DFT results

underdense amorphous InGaZnO₄ of density 5.53 g/cm³, O atom (bonded to 1 In and 2 Ga; to 1 In and 3 Ga without the defect; 2.89 Å from the defect) at interstitial H (charge +1; as a hydroxyl; nearest metals Zn at 2.5 Å, Ga at 2.7 Å, In at 2.8 Å, Zn at 2.9 Å and Zn at 3.0 Å) by LAK on r2SCAN geometries (remark: such values missed their lab check; a learned potential made the glass) → ¹⁷O NMR quadrupolar coupling parameter C_Q 3.86 MHz